{"compound": "LaPdSn3", "space_group": "I4mm", "method": "r²SCAN", "volumetric mass density [g/cm³]": 7.76, "formation energy with respect to competing phases [meV atom⁻¹]": 52, "cohesive energy per atom [eV per atom]": 4.21, "DOS at the Fermi level [per eV per atom]": 0.25}
{"compound": "BaCeN2", "space_group": "P63/mmc", "method": "r²SCAN", "volumetric mass density [g/cm³]": 6.88, "formation energy with respect to competing phases [meV atom⁻¹]": -92, "cohesive energy per atom [eV per atom]": 5.17}
{"compound": "NiPt3O6", "space_group": "Cmmm", "method": "r²SCAN+U", "volumetric mass density [g/cm³]": 11.01, "formation energy with respect to competing phases [meV atom⁻¹]": -21}
{"compound": "Zn2Mn2Nb2O9", "space_group": "P-3c1", "method": "r²SCAN", "volumetric mass density [g/cm³]": 5.60, "formation energy with respect to competing phases [meV atom⁻¹]": 20, "cohesive energy per atom [eV per atom]": 5.52}
{"compound": "Na2Se2O7", "space_group": "P-1", "method": "r²SCAN", "volumetric mass density [g/cm³]": 3.41, "formation energy with respect to competing phases [meV atom⁻¹]": -12, "cohesive energy per atom [eV per atom]": 3.62}
{"compound": "Y3Si2", "space_group": "P4/mbm", "method": "r²SCAN", "volumetric mass density [g/cm³]": 4.50, "formation energy with respect to competing phases [meV atom⁻¹]": 30, "cohesive energy per atom [eV per atom]": 5.13, "DOS at the Fermi level [per eV per atom]": 0.50}
{"compound": "Ca3MgSe4", "space_group": "P4/mmm", "method": "r²SCAN+rVV10", "volumetric mass density [g/cm³]": 3.90, "formation energy with respect to competing phases [meV atom⁻¹]": 35, "cohesive energy per atom [eV per atom]": 4.49}
{"compound": "Bi3Se4Br", "space_group": "C2/m", "method": "optB86b-vdW", "volumetric mass density [g/cm³]": 7.37, "formation energy with respect to competing phases [meV atom⁻¹]": 10}
{"compound": "MgSbF5", "space_group": "P21/c", "method": "r²SCAN", "volumetric mass density [g/cm³]": 4.17, "formation energy with respect to competing phases [meV atom⁻¹]": 39, "cohesive energy per atom [eV per atom]": 4.26}
{"compound": "Zn3Al2S6", "space_group": "C2", "method": "r²SCAN", "volumetric mass density [g/cm³]": 3.28, "formation energy with respect to competing phases [meV atom⁻¹]": 24, "cohesive energy per atom [eV per atom]": 3.77}
{"compound": "ordered Mg0.5Zn0.5O", "space_group": "P3m1", "method": "r²SCAN", "volumetric mass density [g/cm³]": 4.28, "formation energy with respect to competing phases [meV atom⁻¹]": 53, "cohesive energy per atom [eV per atom]": 4.47}
{"compound": "L12 PuPb3", "method": "r²SCAN", "volumetric mass density [g/cm³]": 12.50, "formation energy with respect to competing phases [meV atom⁻¹]": -73, "cohesive energy per atom [eV per atom]": 3.28, "DOS at the Fermi level [per eV per atom]": 1.18, "expt.": "density 12.86 g/cm³ (probably ordered AuCu3 type, X-ray)"}
{"compound": "MgSnO3", "space_group": "Pnma", "method": "r²SCAN", "volumetric mass density [g/cm³]": 5.78, "cohesive energy per atom [eV per atom]": 4.94}
{"compound": "CeMgPd", "space_group": "P-62m", "method": "r²SCAN", "volumetric mass density [g/cm³]": 6.44, "cohesive energy per atom [eV per atom]": 3.86}
{"compound": "Y2InS", "space_group": "P63/mmc", "method": "r²SCAN", "volumetric mass density [g/cm³]": 5.34, "formation energy with respect to competing phases [meV atom⁻¹]": 40, "cohesive energy per atom [eV per atom]": 4.81, "DOS at the Fermi level [per eV per atom]": 0.50}
{"compound": "Y5CuTe4", "space_group": "I4/m", "method": "r²SCAN", "volumetric mass density [g/cm³]": 5.94, "formation energy with respect to competing phases [meV atom⁻¹]": 35, "cohesive energy per atom [eV per atom]": 4.65, "DOS at the Fermi level [per eV per atom]": 0.32}